First-principles data

BaLaNi₂As₂ (barium lanthanum nickel arsenide) (space group P3̄m1), (112̄0)-oriented surface, d_slab = 4.1 Å / HSE06 / work function Φ: 3.40 eV
Rb₅AgSb₂ (rubidium silver antimonide) (space group R3̄m), neutral vacant Sb site, pure-element reservoirs, 32-atom supercell / vdW-DF-cx (remark: doubtful: it includes the strain energy of another functional's geometry) / energy of formation: 3.31 eV
Fr₂Pd₃Te₄ (francium palladium telluride) (space group Fmmm), (110)-oriented surface, d_slab = 6.0 Å / MS0 / VBM depth below vacuum: 3.25 eV
NiB₄ (nickel boride) (space group R3̄m), (112̄0)-oriented surface, d_slab = 5.8 Å / HSE06 (remark: doubtful) / work function Φ: 5.23 eV
Cu6Pd2Sn3 (space group C2/m) / HSE06 / computed VBM–CBM gap: 0.00 eV
KNaS (potassium sodium sulfide) (space group P4/nmm), neutral K on the Na site, supercell of 24 atoms / r2SCAN / computed widest DOS gap near the Fermi level EF: 3.162 eV / computed occupied-unoccupied gap: 3.162 eV
ScPd₇Ge₂ (scandium palladium germanide), slab model of the (100) surface, approximately 8 Å thick, indexed in the ordered unit cell, with Cu on the outermost Pd sites / PBEsol (remark: doubtful: the cells may differ in a second way, such as a distortion that only some of them made, so their differences needn't come from the stated change) / work function Φ: 4.39 eV
Sc-Rh-Ni compound Sc₄RhNi₂ (space group R3̄m), neutral Ni interstitial, supercell of 28 atoms / r2SCAN / electronic DOS in a window of about ±0.4 eV centered on the Fermi energy: 0.583 states/eV per atom